* Ca2CoNaN (P4/mmm): PBEsol near-Fermi-level density of states (DOS, window half-width ≈ 0.4 eV) 0.517 states/eV per atom
* Al₃CoRhIr (Pmm2, orthorhombic), neutral Co vacancy (site 1 of 2), 48-atom simulation cell: PBEsol near-Fermi-level density of states (DOS, window half-width ≈ 0.4 eV) 0.310 states/eV per atom, maximum site-projected spin moment 0.000 μ_B
* Ta₄C₂SiGe (P6̄m2, hexagonal), neutral antisite Ge on the Si sublattice, 32-atom simulation cell: MGGAC near-Fermi-level density of states (DOS, window half-width ≈ 0.4 eV) 0.316 states/eV per atom
* Au₂Nb (P6/mmm, hexagonal), substitutional Bi impurity at the Nb site, 1 out of 9: r²SCAN near-Fermi-level density of states (DOS, window half-width ≈ 0.4 eV) 0.460 states/eV per atom
* GaCuPd₆ (P4/mmm, tetragonal), neutral N at an interstitial site, 32-atom simulation cell: PBEsol (remark: doubtful: the cells may differ in a second way, such as a distortion that only some of them made, so their differences needn't come from the stated change) near-Fermi-level density of states (DOS, window half-width ≈ 0.4 eV) 0.850 states/eV per atom
* Al₂Ta₂Ti₃C₃ (R3̄m, rhombohedral), neutral Ti vacancy (3-fold site), 40-atom simulation cell: BEEF-vdW near-Fermi-level density of states (DOS, window half-width ≈ 0.4 eV) 0.420 states/eV per atom
* Nb (Im3̄m, cubic), substitutional Cr atom, 1 out of 32: r²SCAN near-Fermi-level density of states (DOS, window half-width ≈ 0.4 eV) 1.345 states/eV per atom
* Al₆RhBa (P4/mmm, tetragonal), substitutional Tl impurity at the Al site (next to 5 Al), 1 out of 24: r2SCAN+SOC near-Fermi-level density of states (DOS, window half-width ≈ 0.4 eV) 0.359 states/eV per atom
* FeAl2B2 (P4/mbm): r²SCAN near-Fermi-level density of states (DOS, window half-width ≈ 0.4 eV) 0.322 states/eV per atom, degree of spin polarisation around EF 4.19 %, maximum site-projected spin moment 0.501 μ_B
* Cu₇Ge (Immm, orthorhombic): r²SCAN near-Fermi-level density of states (DOS, window half-width ≈ 0.4 eV) 0.275 states/eV per atom
* W2MoGe3Si3 (Fmm2), Zn substituting for Si (next to 1 Ge, 4 Mo, 4 Si and 1 W), 1 in 12: HSE06 near-Fermi-level density of states (DOS, window half-width ≈ 0.4 eV) 0.191 states/eV per atom
* In5AlN4As2 (P3m1), Sn substituting for In (site 1 of 5), 1 in 15: r²SCAN near-Fermi-level density of states (DOS, window half-width ≈ 0.4 eV) 0.138 states/eV per atom
* Sn₄GaAg₃Ba₂ (P4̄m2, tetragonal), substitutional Cd impurity at the Ag site (4-fold site), 1 out of 12: PBEsol near-Fermi-level density of states (DOS, window half-width ≈ 0.4 eV) 0.380 states/eV per atom
* L12 Al₃Sc: LDA near-Fermi-level density of states (DOS, window half-width ≈ 0.4 eV) 0.331 states/eV per atom
* WNb₂HfN₂ (P4mm, tetragonal): PBEsol near-Fermi-level density of states (DOS, window half-width ≈ 0.4 eV) 0.675 states/eV per atom
* CoRu₃ (P6̄m2, hexagonal), neutral C at an interstitial site, 36-atom simulation cell: r²SCAN near-Fermi-level density of states (DOS, window half-width ≈ 0.4 eV) 0.840 states/eV per atom, degree of spin polarisation around EF -10.70 %, maximum site-projected spin moment 1.857 μ_B